Formula & Case & Method & Remark & Arrhenius E$_{des}$ for intact molecular desorption at 250 °C [eV] & Common logarithm of k$_{des}$ in s⁻¹ for the molecularly adsorbed species leaving intact at 150 °C & Common logarithm of k$_{des}$ in s⁻¹ for the molecularly adsorbed species leaving intact at 250 °C & Common logarithm of k$_{des}$ in s⁻¹ for the molecularly adsorbed species leaving intact at 350 °C \\
\hline
OH-terminated amorphous SiO$_{2}$ (4.1 OH nm⁻²) & bis(ethylcyclopentadienyl)ruthenium adsorbed on a full inhibitor layer of tris(dimethylamino)(methyl)silane (bound by SiMe(NMe2)3 + H* → SiC5H15N2* + C2H7N; 1.4 per nm²), simulation cell cross-section 1.45 nm² & transition-state theory on ωB97M-V//r2SCAN+rVV10 & not checked against measurements; one patch of a glass that a learned potential made; the slab has a lower form; with estimated vibrations & 0.90 & 7.5 & 9.5 & 10.9 \\